Calculated properties

MoO<sub>2</sub>Cl<sub>2</sub> on the bare molybdenum (110) surface, coverage 0.89 per nm², intact by rev-vdW-DF2 (remark: partly dissociated, with a bond stretched by over 18%; at best metastable, as a reacted form is lower in r2SCAN+rVV10) → d(Mo_ads–Mo_surf), shortest 2.40 Å
Mo((CH3)3CN)2(N(CH3)2)(NH3) adsorbed on Mo/N-terminated β-Mo2N(001) by rev-vdW-DF2 (remark: the program warned about an electronic state; some starts fell apart, so it may be short-lived) → shortest Mo_ads–Mo_surf distance 2.78 Å, closest N(ads)–Mo(surf) contact 2.05 Å, C-C bond length of the adsorbed species 1.54 Å, longest Mo-N bond length in the adsorbate 2.30 Å, adsorbate C–N bond length 1.47 Å